Calculated properties

According to r2SCAN+U, LaYCr₂O₈ [#119] has a linear pressure coefficient of Eg of 3.0 meV/GPa, a computed change in band gap per unit volumetric strain of -0.36 eV, a computed dE_g^dir/d ln V of -0.15 eV, a slope of ln(magnetic moment) vs. ln(volume) of 0.27 and an inverse volume compressibility of 121 GPa.

At the r2SCAN + spin-orbit coupling level, C₁₇H₂₀O₃ [#2] shows a spin splitting ΔEVB of 0.00 meV, a k-linear spin-splitting coefficient of the valence band of 0.00 eV Å, a conduction-electron spin splitting of 0.00 meV and a spin-splitting coefficient αCB of 0.00 eV Å.

According to r2SCAN meta-GGA, LiLaCe₂N₄ [#63] has a n(La 5d) per atom summed over filled states of 1.5, an occupied La 5d band center relative to the valence band maximum of -1.80 eV, a n(La 4f) per atom summed over filled states of 0.2, an occupied La 4f band center relative to the valence band maximum of -1.25 eV, a n(Ce 5d) per atom summed over filled states of 1.8 and an occupied Ce 5d band center relative to the valence band maximum of -2.08 eV.

According to r2SCAN meta-GGA, V2Ru3Pt [I41/amd] has a DOS at EF of 1.16 per eV per atom.

According to r2SCAN+U, Mg₂MnTaO₆ [#11] has a minimum Mn–O interatomic distance of 1.92 angstrom, a minimum Ta–O interatomic distance of 1.94 angstrom and a minimum Mg–O interatomic distance of 2.03 angstrom.

According to r2SCAN meta-GGA, Cu₂CdSnSe₂S₂ [#5] has a conduction-band effective mass of 0.06 m₀.

According to r2SCAN+rVV10, C20H26CdN4O12S2 [P-1] has a mean N Bader volume of 13.7 Å^3, a mean H Bader volume of 4.0 Å^3, a mean Cd Bader volume of 14.9 Å^3, a mean C Bader volume of 10.0 Å^3, a mean O Bader volume of 17.2 Å^3 and a mean S Bader volume of 3.6 Å^3.

According to r2SCAN meta-GGA, La2Pd3AgSi4 [P-4m2] has a DOS at EF of 0.39 per eV per atom.